crystal; case; theory; remark; ground-state q_Bader(N) [e]; Bader charge of N with the core hole (hole charge included) [e]; core-hole-induced increase in the adsorbate's Bader electron count (overestimates CT); full span of initial-state N 1s XPS shifts within the set of like atoms (highest − lowest) [eV]
hydroxylated bixbyite In2O3(111), with 3.4 bridging OH per nm²; "N atom (in C8H24N4Ta; bonded to 2 C and Ta; accepting an H bond from O; one of 2 alike) of the adsorbed product of the step O-H* + Ta(NMe2)5 → O-Ta(NMe2)4* + HNMe2, coverage 0.56 per nm²"; r2SCAN on r2SCAN+rVV10 geometries; the product may have lower forms; -1.28; -1.20; 0.17; 0.11